At the optB86b-vdW level, Co3IrAl4 (Pmmm, #47) shows a density of states within about 0.4 eV of the Fermi level of 0.444 states/eV per atom. At the GGA-PBEsol level, the point defect Si_C in Ti2GaC (R3m, #160) (1 of 7 replaced) shows a density of states within about 0.4 eV of the Fermi level of 0.452 states/eV per atom. At the GGA-PBEsol level, a neutral As vacancy (next to 6 Cu and 1 Mg) in MgCuAs (P3m1) (54-atom cell) (remark: doubtful: the average over energy may be far from the value at the Fermi level itself, and can even change the other way) shows a density of states within about 0.4 eV of the Fermi level of 0.146 states/eV per atom. According to r²SCAN+rVV10, Mn2FePtNi4 (Cmmm, #65) has a density of states within about 0.4 eV of the Fermi level of 0.514 states/eV per atom, a spin polarisation near the Fermi level of -33.95 %, a largest spin moment on one atom of 3.725 μB and an energy of mixing from Mn3PtNi4 and Fe3PtNi4 in the Cmmm structure of 5.863 meV/atom. According to GFN1-xTB (tight binding), the point defect N_Ge in GeSi7 (R-3m, #166) (biaxially strained by +0.8% in the (0001) plane ({111} in cubic notation), substituted fraction 1/4) has a density of states within about 0.4 eV of the Fermi level of 0.645 states/eV per atom. At the HSEsol level, RhPdIn2 (P4/mmm, #123) shows a density of states within about 0.4 eV of the Fermi level of 0.350 states/eV per atom. According to SCAN+rVV10, TiCr (P63/mmc, #194) has a density of states within about 0.4 eV of the Fermi level of 1.270 states/eV per atom. At the HSE06 hybrid DFT level, a neutral Ir vacancy in HfIr4Al3 (P4/mmm) (32-atom cell) shows a density of states within about 0.4 eV of the Fermi level of 0.235 states/eV per atom. At the SG4 level, Ni8In2P (P4/mmm) shows a density of states within about 0.4 eV of the Fermi level of 0.857 states/eV per atom. According to HSE06 hybrid DFT, the point defect Si_As in In2AsSb (P4/nmm, #129) (1 of 8 replaced) has a density of states within about 0.4 eV of the Fermi level of 0.321 states/eV per atom. According to GGA-PBEsol, Pb substituting for Y in YB6 (Pm-3m) (1 in 8) has a density of states within about 0.4 eV of the Fermi level of 0.124 states/eV per atom. According to HSE06 hybrid DFT, a neutral Sn vacancy (site 2 of 3) in La2Ag3CuSn4 (P-4m2) (30-atom cell) has a density of states within about 0.4 eV of the Fermi level of 0.345 states/eV per atom. At the r2SCAN meta-GGA level, Zr6MnSn2 (P-62m) shows a density of states within about 0.4 eV of the Fermi level of 0.961 states/eV per atom. According to GGA-PBEsol, the point defect V_O^0 (site 1 of 3) in CaRuBi2O8 (P2/m, #10) (24-atom supercell) has a density of states within about 0.4 eV of the Fermi level of 0.453 states/eV per atom. At the GGA-PBEsol level, the point defect Ag_Mg in CaMgScIn (F-43m, #216) (1 of 8 replaced) shows a density of states within about 0.4 eV of the Fermi level of 0.648 states/eV per atom. According to r2SCAN meta-GGA, TaNb4Mo5 (P4/mmm, #123) has a density of states within about 0.4 eV of the Fermi level of 0.705 states/eV per atom.